Calculated properties

Ge, silicon-oxygen pair (Si_Ge–O_i), at the measured lattice, charge 0, Cs symmetry, atom: the defect's O, with 1 Si and 1 Ge as neighbours
functional: r²SCAN
Si-O-Ge angle: 146 degrees